With HSE06 on r2SCAN geometries, we obtain for Cu substituting for Si at the 90° Shockley partial in silicon (Si) [No. 227] (Burgers vector 1/6⟨112⟩, line along ⟨110⟩, glide plane (111), core structure: glide set, with the double-period reconstruction, one defect per 15.4 Å of line) (remark: the same calculation in r2SCAN missed its lab check) a segregation energy to the dislocation with EF at VBM + 0.09 eV, sign chosen so that positive means attraction of 1.36 eV and a segregation energy to the dislocation with EF at VBM + 0.97 eV, sign chosen so that positive means attraction of 1.51 eV. Calculations on interstitial Na at the C-core 90° Lomer dislocation in silicon carbide (SiC) [No. 216] (Burgers vector 1/2⟨110⟩, line along ⟨110⟩, glide plane (001), core structure: 5/7 ring, one defect per 12.3 Å of line) with HSE06 on r2SCAN geometries (remark: the same calculation in r2SCAN missed its lab check in Si; the crystal between the cell's cores is strongly sheared) yield a segregation energy to the dislocation with EF at VBM + 0.34 eV, sign chosen so that positive means attraction of 4.83 eV and a segregation energy to the dislocation with EF at VBM + 2.18 eV, sign chosen so that positive means attraction of 4.83 eV. Calculations on interstitial F at the Ga core of the Lomer edge dislocation in GaAs [F-43m] (Burgers vector 1/2⟨110⟩, line along ⟨110⟩, glide plane (001), core structure: 5/7 ring, one defect per 16.0 Å of line) with HSE06 on r2SCAN geometries (remark: the same calculation in r2SCAN missed its lab check in Si; includes the potential of a charged line, which depends on the cell; the crystal between the cell's cores is strongly sheared) yield a segregation energy to the dislocation with EF at VBM + 0.28 eV, sign chosen so that positive means attraction of 2.68 eV and a segregation energy to the dislocation with EF at VBM + 0.69 eV, sign chosen so that positive means attraction of 1.86 eV. With dielectric-dependent r2SCAN hybrid on r2SCAN geometries, we obtain for Na interstitial at the a+c mixed threading dislocation core in gallium(III) nitride (GaN) [No. 186] (slip vector 1/3⟨11-23⟩, slip plane (1-100), line sense [0001], minimum-energy core found, single defect in a cell 10.4 Å long along the line) (remark: the same calculation in r2SCAN missed its lab check in Si; the core shifts or is rebuilt, so it depends on the defects' spacing; may not be converged with the cell's size) a dislocation binding energy of the defect with charge +1, positive if attractive of 3.29 eV.